Computed values

| compound | functional | remark | result | lab value |
|---|---|---|---|---|
| hexagonal C(0001)/trigonal HfSe₂(0001) stack | r²SCAN+rVV10 with HSE06 band edges | this method failed a lab check: a barrier's change between two metals on one substrate | φBn 0.24 eV; φBp 0.76 eV | - |
| film of Al₃Sc(111) on SnO₂(101) | r²SCAN+rVV10 with HSE06 band edges | - | φBn -0.21 eV | - |
| VIr3 on AlGaN2(000-1) | r²SCAN with HSE06 band edges | this method failed its lab check | φBn 2.33 eV; φBp 1.85 eV | - |
| NiSi on AlN(0001) | r²SCAN with HSE06 band edges | this method failed its lab check | φBn 2.63 eV; φBp 2.97 eV | - |
| interface between TiN(001) and InP(001) | r²SCAN | an idealized interface; this method failed its lab check on Si and Ge | Schottky barrier height for electrons, φBn 0.03 eV; Schottky barrier height to p-type material, φBp 1.00 eV | - |
| TiN on GaAs(001) | r²SCAN with HSE06 band edges | this method failed a lab check: a barrier's change between two contacts on one III–V crystal; this method failed a lab check: a barrier's change between two nitrides or other such compounds on Si or Ge | φBn 0.95 eV; φBp 0.27 eV | TiN on GaAs: Schottky barrier for electrons 0.83 eV (n-type) |
| cubic TiW(100) [bcc (100)]/tetragonal BaTiO₃(100) stack | r²SCAN+rVV10 with HSE06 band edges | this method failed a lab check: a barrier's change between two metals on one substrate | φBn 0.19 eV; φBp 3.10 eV | - |
| Mo₃Si on Si(100), with Zn segregated at the interface | r²SCAN with HSE06 band edges | this method failed its lab check | φBn 0.54 eV; φBp 0.58 eV | - |
| cubic Fe(110)/perovskite LaLuO₃(100) stack | r²SCAN+rVV10 with HSE06 band edges | this method failed a lab check: a barrier's change between two metals on one substrate | φBn 2.73 eV; φBp 3.82 eV | - |
| Ti₅Ge₃ on ZnTe(001) | r²SCAN with HSE06 band edges | this method failed a lab check: a barrier's change between two contacts on one III–V crystal; this method failed a lab check: a barrier's change between two nitrides or other such compounds on Si or Ge | φBn 1.26 eV; φBp 0.70 eV | - |
| amorphous Zr₀.₆Hf₀.₄O₂ deposited on GaP | r²SCAN with hybrid band edges | a learned potential made the glass; this method failed its lab check | CBO (Zr₀.₆Hf₀.₄O₂ relative to GaP) 1.153 eV; VBO (GaP relative to Zr₀.₆Hf₀.₄O₂) 2.243 eV | - |
| I4/mmm TiAl3(001) on P42/mnm GeO2(100) | r²SCAN+rVV10 with HSE06 band edges | this method failed a lab check: a barrier's change between two metals on one substrate | φBn -0.17 eV; φBp 3.92 eV | - |
| film of TiAl(101) on NaF(001) | r²SCAN+rVV10 with HSE06 band edges | - | φBn 2.47 eV | - |
| Fm-3m Cu(100) on Cmcm La3TaO7(100) | r²SCAN+rVV10 with HSE06 band edges | this method failed a lab check: a barrier's change between two metals on one substrate | φBn 2.86 eV; φBp 2.07 eV | - |
| tetragonal CuAl₂(101)/perovskite YScO₃(001) stack | r²SCAN+rVV10 with HSE06 band edges | this method failed a lab check: a barrier's change between two metals on one substrate | φBn 2.01 eV; φBp 4.29 eV | - |
| Fm-3m Pt(111) on P63mc InN(0001)A | r²SCAN+rVV10 with HSE06 band edges | this method failed a lab check: a barrier's change between two metals on one substrate | φBn -0.20 eV; φBp 0.88 eV | - |
| AuGa on 6H-SiC(0001̄) | r²SCAN with HSE06 band edges | this method failed its lab check | φBn 1.98 eV; φBp 0.93 eV | - |
| Fm-3m VH2(111) on P63/m Ba4Ta2O9(0001) | r²SCAN+rVV10 with HSE06 band edges | this method failed a lab check: a barrier's change between two metals on one substrate | φBn 4.76 eV; φBp 0.84 eV | - |
| TiSi₂(001) [Fddd]/tetragonal Ga₂AsP(001) [zincblende (100)] stack | r²SCAN+rVV10 with HSE06 band edges | this method failed a lab check: a barrier's change between two metals on one substrate | φBn 1.11 eV; φBp 0.65 eV | - |
| ErSi on GaP(100) | r²SCAN with HSE06 band edges | this method failed a lab check: a barrier's change between two contacts on one III–V crystal; this method failed a lab check: a barrier's change between two nitrides or other such compounds on Si or Ge; 4f levels left out | φBn 0.98 eV; φBp 1.25 eV | - |
| HfAl₃ on ZnO(0001) | r²SCAN with HSE06 band edges | this method failed its lab check | φBn -0.59 eV; φBp 3.09 eV | - |
| film of Hf(0001) on Sr-ended SrHfO₃(101) | r²SCAN+rVV10 with HSE06 band edges | - | φBn 1.43 eV | - |
| tetragonal Zr₅Te₄(100)/cubic SiGe(110) stack | r²SCAN+rVV10 with HSE06 band edges | this method failed a lab check: a barrier's change between two metals on one substrate | φBn 0.81 eV; φBp 0.20 eV | - |
| Ti₃Ga on 6H-SiC(0001̄) | r²SCAN with HSE06 band edges | this method failed its lab check | φBn 0.44 eV; φBp 2.47 eV | - |
| film of Pb(001) on LaAlO₃(101̄4) | r²SCAN+rVV10 with HSE06 band edges | - | φBn 1.55 eV | - |
| Cr₃Ga on CdS(0001) | r²SCAN with HSE06 band edges | this method failed its lab check | φBn -0.32 eV; φBp 2.48 eV | - |
| film of Mo(110) on ScN(001) | r²SCAN+rVV10 with HSE06 band edges | - | φBn -0.23 eV | - |
| cubic Ir(111)/SiO₂(101) [P4₁2₁2] stack | r²SCAN+rVV10 with HSE06 band edges | this method failed a lab check: a barrier's change between two metals on one substrate | φBn 3.78 eV; φBp 3.78 eV | - |
| amorphous Ta₀.₈Hf₀.₂O₂.₀₆N₀.₂₃ deposited on GaN | r²SCAN with hybrid band edges | a learned potential made the glass; this method failed a lab check: barrier for electrons | CBO (Ta₀.₈Hf₀.₂O₂.₀₆N₀.₂₃ relative to GaN) 1.359 eV | - |
| RhIn on diamond(001) | r²SCAN with HSE06 band edges | this method failed its lab check | φBn 4.54 eV; φBp 0.76 eV | - |
| tetragonal WSi₂(110)/orthorhombic PdS₂(001) stack | r²SCAN+rVV10 with HSE06 band edges | this method failed a lab check: a barrier's change between two metals on one substrate | φBn 0.43 eV; φBp 0.48 eV | - |
| tetragonal Pd₄S(001)/orthorhombic GeAsSe(001) stack | r²SCAN+rVV10 with HSE06 band edges | this method failed a lab check: a barrier's change between two metals on one substrate | φBn 0.93 eV; φBp 1.35 eV | - |